Simulation summary

yttrium monotelluride (#194) / r2SCAN+rVV10 / intraband plasma frequency: 2.39 eV / vF,rms: 4.01 ×10⁵ m/s / figure of merit ρ0λ: 39.8 ×10⁻¹⁶ Ω m² / lowest Drude plasma frequency: 2.06 eV / max. plasma freq.: 2.54 eV / resistivity × MFP along the best axis: 38.0 ×10⁻¹⁶ Ω m²
BiAgPd2 (#123) / r2SCAN / intraband plasma frequency: 4.90 eV / vF,rms: 7.16 ×10⁵ m/s / figure of merit ρ0λ: 15.2 ×10⁻¹⁶ Ω m² / lowest Drude plasma frequency: 4.77 eV / max. plasma freq.: 5.14 eV / resistivity × MFP along the best axis: 13.0 ×10⁻¹⁶ Ω m²
Mo3Ti (#11) / r2SCAN / intraband plasma frequency: 5.35 eV / vF,rms: 5.53 ×10⁵ m/s / figure of merit ρ0λ: 10.1 ×10⁻¹⁶ Ω m² / lowest Drude plasma frequency: 4.85 eV / max. plasma freq.: 5.73 eV / resistivity × MFP along the best axis: 8.67 ×10⁻¹⁶ Ω m²
Ga6LaCa2 (#191) / r2SCAN / intraband plasma frequency: 2.88 eV / vF,rms: 4.70 ×10⁵ m/s / figure of merit ρ0λ: 30.4 ×10⁻¹⁶ Ω m² / lowest Drude plasma frequency: 2.86 eV / max. plasma freq.: 2.92 eV / resistivity × MFP along the best axis: 26.8 ×10⁻¹⁶ Ω m²
Y4CuZn2Ga (R-3m) / r2SCAN / intraband plasma frequency: 3.77 eV / vF,rms: 3.94 ×10⁵ m/s / figure of merit ρ0λ: 14.6 ×10⁻¹⁶ Ω m² / lowest Drude plasma frequency: 3.74 eV / max. plasma freq.: 3.82 eV / resistivity × MFP along the best axis: 14.6 ×10⁻¹⁶ Ω m²
Bi2AgBa3O9 (#164) / r2SCAN / intraband plasma frequency: 2.52 eV / vF,rms: 3.62 ×10⁵ m/s / figure of merit ρ0λ: 31.5 ×10⁻¹⁶ Ω m² / lowest Drude plasma frequency: 1.97 eV / max. plasma freq.: 2.75 eV / resistivity × MFP along the best axis: 26.5 ×10⁻¹⁶ Ω m²
AlPdTh (#189) / r2SCAN / intraband plasma frequency: 2.97 eV / vF,rms: 3.95 ×10⁵ m/s / figure of merit ρ0λ: 24.1 ×10⁻¹⁶ Ω m² / lowest Drude plasma frequency: 2.43 eV / max. plasma freq.: 3.83 eV / resistivity × MFP along the best axis: 14.3 ×10⁻¹⁶ Ω m²
Ni2ErB2 (#15) / r2SCAN / intraband plasma frequency: 3.50 eV / vF,rms: 3.45 ×10⁵ m/s / figure of merit ρ0λ: 15.4 ×10⁻¹⁶ Ω m² / lowest Drude plasma frequency: 2.66 eV / max. plasma freq.: 4.06 eV / resistivity × MFP along the best axis: 12.1 ×10⁻¹⁶ Ω m²
In2ScY2 (#127) / r2SCAN / intraband plasma frequency: 1.86 eV / vF,rms: 2.24 ×10⁵ m/s / figure of merit ρ0λ: 34.2 ×10⁻¹⁶ Ω m² / lowest Drude plasma frequency: 1.53 eV / max. plasma freq.: 2.39 eV / resistivity × MFP along the best axis: 20.0 ×10⁻¹⁶ Ω m²
Ni3Sc5 (#193) / r2SCAN / intraband plasma frequency: 2.59 eV / vF,rms: 2.17 ×10⁵ m/s / figure of merit ρ0λ: 16.8 ×10⁻¹⁶ Ω m² / lowest Drude plasma frequency: 2.22 eV / max. plasma freq.: 3.21 eV / resistivity × MFP along the best axis: 11.2 ×10⁻¹⁶ Ω m²
Sc5SiS4 (#87) / r2SCAN / intraband plasma frequency: 4.67 eV / vF,rms: 6.14 ×10⁵ m/s / figure of merit ρ0λ: 14.8 ×10⁻¹⁶ Ω m² / lowest Drude plasma frequency: 4.40 eV / max. plasma freq.: 5.17 eV / resistivity × MFP along the best axis: 12.1 ×10⁻¹⁶ Ω m²
Pd6ZrSc (#123) / r2SCAN / intraband plasma frequency: 3.96 eV / vF,rms: 6.92 ×10⁵ m/s / figure of merit ρ0λ: 23.3 ×10⁻¹⁶ Ω m² / lowest Drude plasma frequency: 3.77 eV / max. plasma freq.: 4.06 eV / resistivity × MFP along the best axis: 21.9 ×10⁻¹⁶ Ω m²
WMoPt3 (C2/m) / r2SCAN / intraband plasma frequency: 3.70 eV / vF,rms: 3.47 ×10⁵ m/s / figure of merit ρ0λ: 13.6 ×10⁻¹⁶ Ω m² / lowest Drude plasma frequency: 2.94 eV / max. plasma freq.: 4.14 eV / resistivity × MFP along the best axis: 10.7 ×10⁻¹⁶ Ω m²
ordered SrMg2.5Zn1.5 (#36) / r2SCAN / intraband plasma frequency: 3.46 eV / vF,rms: 4.34 ×10⁵ m/s / figure of merit ρ0λ: 19.6 ×10⁻¹⁶ Ω m² / lowest Drude plasma frequency: 2.38 eV / max. plasma freq.: 4.58 eV / resistivity × MFP along the best axis: 11.9 ×10⁻¹⁶ Ω m²
Pd3Ca2GeSi4 (#115) / r2SCAN / intraband plasma frequency: 4.53 eV / vF,rms: 6.59 ×10⁵ m/s / figure of merit ρ0λ: 17.2 ×10⁻¹⁶ Ω m² / lowest Drude plasma frequency: 2.80 eV / max. plasma freq.: 5.18 eV / resistivity × MFP along the best axis: 13.5 ×10⁻¹⁶ Ω m²
Ga2MgLa3 (#123) / r2SCAN / intraband plasma frequency: 2.91 eV / vF,rms: 3.98 ×10⁵ m/s / figure of merit ρ0λ: 25.4 ×10⁻¹⁶ Ω m² / lowest Drude plasma frequency: 2.82 eV / max. plasma freq.: 3.07 eV / resistivity × MFP along the best axis: 20.5 ×10⁻¹⁶ Ω m²